{"formula": "C14H4S12", "sg": "P21", "case": "-2.4% uniaxial strain along [100], other dimensions held", "xc": "HSE06+D3", "nearest-neighbor distance averaged over all atoms [Å]": 1.432, "minimum first-shell distance around S [Å]": 1.730, "distance from sulfur to the furthest atom in its first coordination sphere [Å]": 1.752}
{"formula": "KTiTe₂", "sg": "R3m", "case": "in the unit cell of KZrTe₂", "xc": "r²SCAN", "nearest-neighbor distance averaged over all atoms [Å]": 3.047, "average Ti-site bond length (6 nearest neighbors) [Å]": 2.881}
{"formula": "W₂Co₃Ag₃", "sg": "Amm2", "case": "sheared by +0.75% between the [100] and [001] axes", "xc": "r²SCAN", "nearest-neighbor distance averaged over all atoms [Å]": 2.463, "minimum first-shell distance around Ag [Å]": 2.614, "distance from silver to the furthest atom in its first coordination sphere [Å]": 2.967}
{"formula": "rhombohedral Bi", "sg": "R3̄m", "case": "sheared by +1.5% between the [11̄00] and [112̄0] axes", "xc": "r²SCAN", "nearest-neighbor distance averaged over all atoms [Å]": 3.071, "minimum first-shell distance around Bi [Å]": 3.071, "distance from bismuth to the furthest atom in its first coordination sphere [Å]": 3.651}